First-principles data

ωB97X-D3(BJ) gives gaseous RuI2(CO)4 (name: tetracarbonyldiiodoruthenium) a Ru-I distance (center to ligand) of 2.685 Å, a shortest Ru-C distance (center to ligand) of 1.922 Å, a longest Ru-C distance (center to ligand) of 1.970 Å, a smallest C-Ru-C angle of 94 degrees, a largest C-Ru-C angle of 167 degrees and a smallest C-Ru-I angle of 85 degrees. ωB97X-D3(BJ) gives gaseous RuI3⁻ (quintet, anion of: ruthenium triiodide) a Ru-I distance (center to ligand) of 2.617 Å and a I-Ru-I angle of 120 degrees. ωB97X-D3(BJ) gives gaseous RuI (name: ruthenium monoiodide) a Ru-I distance of 2.515 Å. ωB97X-D3(BJ) predicts that gaseous RuI(CO)2 (name: dicarbonyliodoruthenium) has a Ru-I distance of 2.566 Å, a shortest Ru-C distance (center to ligand) of 1.824 Å, a longest Ru-C distance (center to ligand) of 1.886 Å, a C-Ru-C angle of 88 degrees, a smallest C-Ru-I angle of 107 degrees and a largest C-Ru-I angle of 165 degrees.